Simulation summary

Crystal & Symmetry & System & Functional & Computed band gap [eV] \\
\hline
Mg2PbS3 & P-3m1 & - & PBEsol & 1.15 \\
Mn$_{2}$Rh$_{3}$Ge & P$\bar{3}$m1 & 9 GPa & HSE06 & 0.00 \\
Sn$_{5}$Pb$_{3}$Si$_{2}$ & Imm2 & (010)-plane biaxial strain: -4.5%, cell clamped out of plane & r2SCAN & 0.00 \\
Rb2KCu3P2 & R-3m & - & PBEsol & 1.32 \\